{"compound": "[Co(NH₂OH)₃(H₂O)₃]²⁺ dissolved in water", "system": "octahedral, quartet, ligand bound by 1 O on N and 2 amine N, protonated at O on N ×2 and amine N; ligand, in any protonation state: hydroxylamine", "method": "ωB97M-V/SMD//B3LYP-D4 with no outer waters", "net atomic charge of cobalt from intrinsic atomic orbitals [e]": 1.38, "⟨q_IAO(NH₂OH)⟩ per ligand [e]": 0.12, "average H2O ligand charge (IAO) [e]": 0.09, "most positive H atomic charge (IAO) [e]": 0.437, "integrated spin density on Co": 2.76}
{"compound": "[Co(C₄H₅O₆)(H₂O)₄]²⁺ dissolved in water", "system": "octahedral, singlet, ligand bound by 1 alcohol OH and 1 carboxyl O, protonated at alcohol O, carboxyl O and coordinated alcohol O; ligand, in any protonation state: L-tartrate", "method": "ωB97M-V/SMD//B3LYP-D4 with no outer waters", "net atomic charge of cobalt from intrinsic atomic orbitals [e]": 1.50, "net IAO charge of the L-tartrate ligand [e]": -0.33, "average H2O ligand charge (IAO) [e]": 0.21, "most positive H atomic charge (IAO) [e]": 0.461}